Formula  Space group  Theory  Other spins edge below the valence band top [eV]  Other spins edge above the conduction band bottom [eV]
Ba2CdUS5  Cmc21  r2SCAN+rVV10  1.37  0.49
URb5F9  Cmc21  r2SCAN+U  2.91  0.90
HfMnLi4O6  C2  r2SCAN+U  0.08  0.85
europium dihydride (EuH2)  Pnma  r2SCAN  2.86  0.48
PuGaO3  Pnma  r2SCAN+U  2.71  0.53
Eu2H3Br  P-3m1  r2SCAN  2.13  0.43
CsNpO5C  P63/mmc  r2SCAN+U  1.34  0.27
CoAgNaBr4  I-4  r2SCAN+U+rVV10  0.06  0.64
IrK3O4  I4/mmm  r2SCAN  0.87  0.44
TiGdSbO6  P312  r2SCAN  0.06  0.00
Cr5NaSe8  C2/m  r2SCAN  0.33  0.57
PaKCsCl6  P-31c  r2SCAN+rVV10  3.00  0.37